Compound; Space group; System; Method; Remark; Result; experiment
LiAg₂Al; Pm3̄m, no. 221; -; PBEsol+D3(BJ); doubtful: it includes the strain energy of another functional's geometry; ΔE_f -0.21 eV per atom; -
SnMoS₄; P2/m, no. 10; -; r²SCAN+rVV10; -; "D_calc 4.548 g/cm³; mean distance to the closest neighbouring atom 2.443 Å; lattice constant a 5.621 Å; lattice parameter b 3.458 Å; unit-cell parameter c 6.444 Å; ∠(a, c) of the conventional cell 91.70 °"; -
Al₃As₂Sb; P3m1, no. 156; ε_biax = +1% in the (0001) plane; DFT (r2SCAN); -; "directionally averaged hole effective mass (harmonic mean) 0.300 mₑ; strain energy 2.344 meV atom⁻¹; half-trace of the in-plane stress tensor (compression negative) 1.486 GPa"; -
SnSeS; P3̄m1, no. 164; -; PBE+D3(BJ); -; atomic volume 22.7 A^3/atom; -
Mn3GaN; Pm-3m; +1.5% biaxial strain in the (001) plane, other dimensions held; DFT (LDA); -; "D(E) averaged from about 0.2 eV below to about 0.2 eV above E_F 0.752 states/eV per atom; spin polarization around the Fermi energy -27.99 %; max. atomic spin moment m_s 1.028 μB"; unstrained Mn3GaN (cubic, Pm-3m): ordered moment = 2.34 μB (for Mn, 4.2 K)
zinc-blende SiGe; F-43m; -; GFN1-xTB (tight binding); -; "longitudinal wave velocity of the polycrystalline aggregate 5.974 km/s; S-wave velocity of the polycrystalline material 3.302 km/s; Debye temperature (elastic) 384.4 K"; -
RbOs₂O₆ beta-pyrochlore; -; ε_biax = -2.25% in the (001) plane; MACE-MPA-0 (machine-learned potential); -; "strain energy 8.888 meV atom⁻¹; half-trace of the in-plane stress tensor (compression negative) -4.324 GPa"; -
WMo₂N₃; P3̄m1, no. 164; under uniaxial strain of -3% in the [11̄00] direction; DFT-PBEsol; -; "lattice constant a 2.773 Å; unit-cell parameter c 17.15 Å; D_calc 11.91 g/cm³; mean distance to the closest neighbouring atom 2.149 Å; distance from nitrogen to the closest atom in its first coordination shell 2.141 Å; longest N–X distance (X = first-shell neighbor) 2.173 Å"; -